First-principles data

Compound  Symmetry  System  Theory  Remark  Result
α-quartz SiO2  P3221  C on Si's site next to interstitial H, charge +1, atom: O with 1 H at 0.97 Å and 1 Si at 1.63 Å, 1.0 Å from the defect  PBEsol ΔSCF on r2SCAN geometries  such values missed their lab check  O 1s core-electron binding energy shift (ΔCEBE) relative to the pristine lattice 0.96 eV
non-crystalline In–Ga–Zn oxide with [In]:[Ga]:[Zn] = 2:1:1  -  O atom (neighbours Ga at 1.83 Å (which has 4 O), Zn at 2.00 Å (4 O), Zn at 2.04 Å (4 O), In at 2.22 Å (5 O)), pristine, quenched model 7  LAK ΔSCF on r2SCAN geometries  not checked against measurements; a learned potential made the glass  O 1s core-level binding energy shift relative to the O average in the defect-free film 0.19 eV
Al2O3 on (0001)-oriented GaN  -  O atom (bonded to 3 Al at 1.76 to 1.87 Å; 1.9 Å from the defect's centre; 3.9 Å into the amorphous Al2O3 from the interface at the Ga face (0001) of GaN) at an O vacancy (charge 0; 2.7 Å into the amorphous Al2O3 from the interface at the Ga face (0001) of GaN) in a stack  HSE06 ΔSCF  atoms' shifts narrowly missed their lab check; one small model of the interface; the glass has partly ordered  XPS binding-energy shift of O 1s from the same atom's defect-free value 0.94 eV
bixbyite indium sesquioxide  Ia-3  complex formed by interstitial O and interstitial O, charge 0, atom: O with 1 O at 1.49 Å and 2 In at 2.09 to 2.18 Å, part of the defect  HSE06 ΔSCF on r2SCAN geometries  such values missed their lab check  O 1s core-electron binding energy shift (ΔCEBE) relative to the pristine lattice 1.77 eV
Mo(110) with half a monolayer of O adsorbed at three-fold hollows in a (2×1) pattern  -  O atom (in C5MoO5; bonded to C, and to Mo of the surface; O-C 1.18 Å, O-surface Mo 2.46 Å) of reacted Mo(CO)6 (split into C5MoO5 (on Mo and O) and CO (on Mo)), surface coverage 0.89 nm⁻²  PBEsol ΔSCF on r2SCAN+rVV10 geometries  not checked against measurements; other products may be lower  core-level shift (CLS) of O 1s, after addition of the surface's pre-adsorption work function, with respect to O bound to C in the free hexacarbonylmolybdenum(0) molecule -2.64 eV
ZrO2-on-SiO2 dielectric stack on the (001) surface of silicon  -  O atom (bonded to 1 Si at 1.59 Å and 1 Zr at 2.01 Å with an angle of 160°; 0.1 Å into the amorphous ZrO2 from the SiO2/ZrO2 interface nearest the channel's lower face) in a stack  HSE06 ΔSCF  atoms' shifts narrowly missed their lab check; one small model of the interface; includes this model's interface dipole  O 1s binding energy shift with respect to the average peak position within the amorphous SiO2 on the upper surface of the channel -1.07 eV
β-Si3N4  P63/m  O on N's site next to a vacancy of Si, charge -3, on the N site with 3 Si at 1.73 Å, atom: O with 2 Si at 1.62 to 1.63 Å, part of the defect  PBEsol ΔSCF on r2SCAN geometries  such values missed their lab check  O 1s binding energy minus that of oxygen substituting for nitrogen in charge state +1 -3.75 eV
pristine (010) facet of Pnma NiSi (smallest lattice constant b)  -  O atom (bonded to C, and to Si of the surface) of intact adsorbed CO2, surface coverage 0.89 nm⁻²  PBEsol ΔSCF on r2SCAN+rVV10 geometries  not checked against measurements; the thin slab distorts; the surface is metastable, as it has a lower form  O 1s binding energy shift relative to O bonded to C in gas-phase CO2 (work function of the adsorbate-free surface added) -5.21 eV
tetragonal stannous oxide  -  complex formed by an O vacancy and an O vacancy, charge 0, atom: O with 4 Sn at 2.21 to 2.26 Å, 2.6 Å from the defect  r2SCAN ΔSCF  such values missed their lab check  O 1s core-electron binding energy shift (ΔCEBE) relative to the pristine lattice -0.04 eV; initial-state term of ΔE_B(O 1s) (defective minus perfect crystal) 0.14 eV; ΔE_B(O 1s) due to final-state effects (vs. the pristine host) -0.18 eV
monoclinic gallia  -  complex formed by the H interstitial and substitutional S on the O site, charge +1, on the O site with 3 Ga at 1.84 to 1.94 Å, atom: O with 1 H at 0.98 Å and 3 Ga at 1.96 to 2.17 Å, 1.0 Å from the defect  PBEsol ΔSCF on r2SCAN geometries  such values missed their lab check  ΔE_B(O 1s) relative to the same site in the perfect lattice 2.24 eV; ΔE_B(O 1s) relative to the perfect-crystal O site average 2.02 eV
SiO2/Si0.75Ge0.25(001) strained to Si  -  O atom (bonded to 2 Si at 1.65 Å with an angle of 147°; 4.2 Å from the defect's centre; 0.2 Å into the Si0.75Ge0.25 from the interface) at interstitial H (charge -1; 0.2 Å into the amorphous SiO2 from the interface) in a stack  r2SCAN ΔSCF on HSE06 geometries  atoms' shifts narrowly missed their lab check; one small model of the interface; the alloy is an ordered stand-in  XPS binding-energy shift of O 1s from the same atom's defect-free value -0.37 eV
hydroxylated monoclinic HfO2(-111) surface (2.3 terminal OH/nm², 2.3 bridging OH/nm²)  -  O atom (bonded to H and C, and to Hf of the surface; donating an H bond to O) of intact adsorbed iPrOH, surface coverage 0.76 nm⁻²  r2SCAN ΔSCF on r2SCAN+rVV10 geometries  not checked against measurements  core-level O 1s binding-energy shift (relative to O bonded to H and C in gaseous iPrOH) -0.87 eV; initial-state part of the O 1s shift (relative to O bonded to H and C in gaseous iPrOH) 1.02 eV; final-state (screening) part of the O 1s shift (relative to O bonded to H and C in gaseous iPrOH) -1.89 eV
Al2O3 on 4H-SiC(0001)  -  O atom (bonded to 1 Si at 1.67 Å and 3 Al at 1.94 to 2.19 Å; 0.8 Å into the amorphous Al2O3 from the interface at the Si face (0001) of 4H-SiC) in a stack  r2SCAN ΔSCF on HSE06 geometries  atoms' shifts narrowly missed their lab check; one small model of the interface  core-level shift (CLS) of O 1s from its mean binding energy at interior sites of the amorphous Al2O3 -0.29 eV
amorphous InZnO_x (In/Zn = 2/1)  -  O atom (of a hydroxyl; neighbours In at 2.19 Å (which has 7 O), In at 2.29 Å (4 O), In at 2.43 Å (5 O); H at 1.000 Å; 1.0 Å from the defect) at interstitial H (charge -1; as a hydroxyl; nearest metals In at 2.5 Å, Zn at 2.6 Å, In at 2.7 Å, In at 2.9 Å and In at 2.9 Å)  r2SCAN ΔSCF  a learned potential made the glass; it may ionize in a larger cell; metals trap two of the electrons, and in HSE06 such forms are almost never as stable as charge +1; includes a lasting rearrangement of the glass; without the cell's charged background, about 0.2 eV higher per unit of positive charge  O 1s core-level binding energy shift relative to the O average in the defect-free film 0.55 eV
non-crystalline InGaZnO4  -  O atom (neighbours Ga at 1.83 Å (which has 4 O), Zn at 2.02 Å (5 O), In at 2.06 Å (5 O)), pristine, quenched model 5  HSE06 ΔSCF on r2SCAN geometries  not checked against measurements; a learned potential made the glass  O 1s core-level binding energy shift relative to the O average in the defect-free film -0.47 eV
model 4 of the SiO2/Si(001) interface  -  O atom (bonded to 2 Si at 1.60 Å with an angle of 148°; 3.4 Å from the defect's centre; 6.6 Å into the amorphous SiO2 from the interface) at a Si dangling bond (backed by three O) (charge 0; spin moment 1 μB; 3.3 Å into the amorphous SiO2 from the interface) in a stack  r2SCAN ΔSCF on HSE06 geometries  atoms' shifts narrowly missed their lab check; one small model of the interface; the mean of any spin-split line  XPS binding-energy shift of O 1s from the same atom's defect-free value 0.00 eV
amorphous Al2O3 between TiN(001) electrodes with 5.2 more O per nm²  -  O atom (bonded to 2 Al at 1.83 to 1.89 Å and 1 La at 2.39 Å; bonded to the added La; 4.2 Å into the amorphous Al2O3 from the electrode's outer plane) at La on Al's site (3.6 Å into the amorphous Al2O3 from the electrode's outer plane) in a stack  PBEsol ΔSCF on r2SCAN geometries  atoms' shifts narrowly missed their lab check; one small model of the interface; the stack has a lower, rebuilt form; includes a wider rearrangement of the stack; atoms move off their sites  XPS binding-energy shift of O 1s from the same atom's defect-free value -0.17 eV; O 1s initial-state shift referenced to the same atom without the defect 0.08 eV; final-state contribution to the O 1s core-level shift relative to the same atom without the defect -0.25 eV
monoclinic HfO2(001) on amorphous SiO2  -  O atom (bonded to 1 Si at 1.57 Å and 1 Hf at 1.94 Å with an angle of 162°; 2.8 Å from the defect's centre; 0.7 Å into the amorphous SiO2 from the interface) at an O vacancy (charge 0; 1.8 Å into the monoclinic HfO2 from the interface) in a stack  r2SCAN ΔSCF on HSE06 geometries  atoms' shifts narrowly missed their lab check; one small model of the interface; includes this model's interface dipole  O 1s core-level shift relative to the mean binding energy inside the defect-free monoclinic HfO2 -0.13 eV
HfO2/SiO2 on Si(001) (model 2)  -  O atom (bonded to 1 Si at 1.62 Å and 3 Hf at 2.19 to 2.79 Å; 1.9 Å into the amorphous HfO2 from the SiO2/HfO2 interface nearest the channel's upper face) in a stack  PBEsol ΔSCF on HSE06 geometries  atoms' shifts narrowly missed their lab check; one small model of the interface; a final state kept from drawing electrons into an empty level; includes this model's interface dipole  O 1s binding energy shift with respect to the average peak position within the amorphous SiO2 on the upper surface of the channel -0.74 eV; initial-state term of the O 1s XPS chemical shift, measured from the mean peak position within the amorphous SiO2 layer on the upper channel surface 0.09 eV; final-state (FS) part of the oxygen 1s photoemission shift, measured from the average line inside the amorphous SiO2 atop the channel -0.83 eV
zinc-blende InP  F-43m  interstitial O, charge 0, atom: O with 1 P at 1.58 Å and 1 In at 2.09 Å, part of the defect  HSE06 ΔSCF on r2SCAN geometries  such values missed their lab check; one k-point can split like atoms by about 0.3 eV  O 1s binding energy minus that of oxygen substituting for phosphorus in charge state +1 -0.60 eV
amorphous InGaO_x (In/Ga = 1/5)  -  O atom (neighbours Ga at 1.86 Å (which has 4 O), Ga at 1.88 Å (5 O), Ga at 2.10 Å (5 O)), pristine, quenched model 2  LAK ΔSCF on r2SCAN geometries  not checked against measurements; a learned potential made the glass  O 1s core-level binding energy shift relative to the O average in the defect-free film -0.21 eV
non-crystalline In–Ga–Zn oxide with [In]:[Ga]:[Zn] = 4:2:3  -  O atom (neighbours Zn at 1.90 Å (which has 4 O), Zn at 1.95 Å (4 O), In at 2.20 Å (5 O), In at 2.32 Å (6 O); 2.52 Å from the defect) at an O vacancy holding one H (charge -1; as H on metal; the missing O was bonded to 1 In, 1 Ga and 2 Zn; nearest metals In at 1.4 Å, In at 2.1 Å, In at 2.1 Å, Zn at 3.0 Å and Ga at 3.4 Å)  r2SCAN ΔSCF  not checked against measurements; a learned potential made the glass; metals trap two of the electrons, and in HSE06 such forms are almost never as stable as charge +1; without the cell's charged background, about 0.2 eV higher per unit of positive charge  O 1s core-level binding energy shift relative to the O average in the defect-free film -0.63 eV
a-Al2O3 between tungsten (110) contacts  -  O atom (bonded to 3 Al at 1.79 to 1.82 Å; 3.5 Å into the amorphous Al2O3 from the electrode's outer plane) in a stack  r2SCAN ΔSCF  atoms' shifts narrowly missed their lab check; one small model of the interface; the stack has a lower, rebuilt form; the shift's zero is unsure by a few tenths of an eV  O 1s binding energy shift relative to the average in amorphous Al2O3 at 3 to 5.5 Å from the metal -0.61 eV
non-crystalline In–Ga–Zn oxide with [In]:[Ga]:[Zn] = 5:1:6  -  O atom (neighbours Zn at 1.89 Å (which has 4 O), Zn at 1.91 Å (4 O), Zn at 2.07 Å (3 O), In at 2.21 Å (7 O); 2.88 Å from the defect) at an O vacancy (charge 0; the missing O was bonded to 1 In and 3 Zn; nearest metals In at 1.5 Å, Zn at 1.5 Å, Zn at 2.4 Å, Zn at 2.9 Å and In at 3.5 Å)  LAK ΔSCF on r2SCAN geometries  not checked against measurements; a learned potential made the glass; it may ionize in a larger cell  O 1s core-level binding energy shift relative to the O average in the defect-free film 0.03 eV